Simulation summary

tetragonal Hf5SnSb2 [I4/mcm, No. 140], (101)-oriented surface, film thickness 10.0 Å / r²SCAN / electronic density of states near the Fermi level (within about 0.2 eV): 0.729 states/eV per atom
orthorhombic LaIrGe2 [Cmcm, No. 63], (001)-oriented surface, film thickness 8.7 Å / HSE / electronic density of states near the Fermi level (within about 0.2 eV): 0.468 states/eV per atom
cubic In3Sn [Pm-3m, No. 221], (111)-oriented surface, film thickness 5.4 Å / LDA (VWN) (remark: doubtful) / electronic density of states near the Fermi level (within about 0.2 eV): 0.413 states/eV per atom
RhSb [Pnma], (001) surface, 9.5 Å film / HSEsol / electronic density of states near the Fermi level (within about 0.2 eV): 0.290 states/eV per atom
monoclinic Mn3Fe4 [C2/m, No. 12], (110)-oriented surface, film thickness 7.6 Å / GGA-PBEsol / electronic density of states near the Fermi level (within about 0.2 eV): 1.463 states/eV per atom / degree of spin polarisation around EF: 27.37 % / highest spin moment of any atom: 2.410 μB
tetragonal Sc5PdNi4 [P4/mmm, No. 123], (110)-oriented surface, film thickness 6.7 Å / AM05 (remark: doubtful) / electronic density of states near the Fermi level (within about 0.2 eV): 0.726 states/eV per atom
tetragonal PdZrAs2 [P4/nmm, No. 129], (100)-oriented surface, film thickness 13.5 Å / MS-PBEl / electronic density of states near the Fermi level (within about 0.2 eV): 0.569 states/eV per atom
tetragonal MoP [I41md, No. 109], (110)-oriented surface, film thickness 6.8 Å / r²SCAN / electronic density of states near the Fermi level (within about 0.2 eV): 0.763 states/eV per atom
tetragonal Hf3Zr2C2N3 [I4mm, No. 107], (110)-oriented surface, film thickness 4.6 Å / r2SCAN+SOC / electronic density of states near the Fermi level (within about 0.2 eV): 0.398 states/eV per atom
orthorhombic WMo2Ge6 [Immm, No. 71] / GGA-PBEsol / electronic density of states near the Fermi level (within about 0.2 eV): 0.251 states/eV per atom
tetragonal MnFeAl [I4mm, No. 107], (100)-oriented surface, film thickness 9.3 Å / GGA-PBEsol (remark: doubtful) / electronic density of states near the Fermi level (within about 0.2 eV): 0.976 states/eV per atom / degree of spin polarisation around EF: 3.38 % / highest spin moment of any atom: 3.098 μB
monoclinic Mo2SiGe3 [Cm, No. 8] / GGA-PBEsol / electronic density of states near the Fermi level (within about 0.2 eV): 0.176 states/eV per atom / polycrystalline shear modulus in the Voigt-Reuss-Hill approximation: 156.1 GPa / Hill-averaged Young's modulus: 367.1 GPa / Poisson's ratio νH in the Hill approximation: 0.176 / speed of sound (longitudinal, polycrystalline): 6.877 km/s / S-wave velocity of the polycrystalline material: 4.312 km/s
rhombohedral Sc2In2S [R-3m, No. 166], (11-20)-oriented surface, film thickness 3.5 Å / LDA / electronic density of states near the Fermi level (within about 0.2 eV): 1.169 states/eV per atom
NbV4Mn5 [P4/mmm], (101) surface, 5.6 Å film / HSEsol / electronic density of states near the Fermi level (within about 0.2 eV): 0.475 states/eV per atom
Nb2Cu [I4/mcm], (101) surface, 13.3 Å film / GGA-PBEsol / electronic density of states near the Fermi level (within about 0.2 eV): 1.156 states/eV per atom
tetragonal Ti3Co2Cu [P4/mmm, No. 123], (110)-oriented surface, film thickness 6.3 Å / SOGGA / electronic density of states near the Fermi level (within about 0.2 eV): 1.030 states/eV per atom / highest spin moment of any atom: 0.000 μB
tetragonal CaTiIr2Ge [I-4m2, No. 119], (100)-oriented surface, film thickness 8.1 Å / GGA-PBEsol / electronic density of states near the Fermi level (within about 0.2 eV): 0.703 states/eV per atom
orthorhombic YPdAl [Pnma, No. 62], (001)-oriented surface, film thickness 15.3 Å / HSE / electronic density of states near the Fermi level (within about 0.2 eV): 0.481 states/eV per atom
Ag2Te2Se [C2/m], (100) surface, 13.8 Å film / r²SCAN / electronic density of states near the Fermi level (within about 0.2 eV): 0.412 states/eV per atom
orthorhombic Pt4Pd3 [Immm, No. 71], (010)-oriented surface, film thickness 9.8 Å / HISS / electronic density of states near the Fermi level (within about 0.2 eV): 0.931 states/eV per atom
tetragonal TiCo3 [I4/mmm, No. 139], (100)-oriented surface, film thickness 5.3 Å / r²SCAN (remark: doubtful) / electronic density of states near the Fermi level (within about 0.2 eV): 0.992 states/eV per atom / degree of spin polarisation around EF: -26.55 % / highest spin moment of any atom: 1.900 μB
Hf3Si, (100) thin film, ca. 11 Å thick, outermost hafnium exchanged for zirconium / GGA-PBEsol / electronic density of states near the Fermi level (within about 0.2 eV): 0.926 states/eV per atom
cubic CuZnBi [F-43m, No. 216], (110)-oriented surface, film thickness 4.4 Å / HSE (remark: doubtful) / electronic density of states near the Fermi level (within about 0.2 eV): 0.177 states/eV per atom
tetragonal Hf2CoGe2 [P4/mbm, No. 127] / GGA-PBEsol / electronic density of states near the Fermi level (within about 0.2 eV): 0.498 states/eV per atom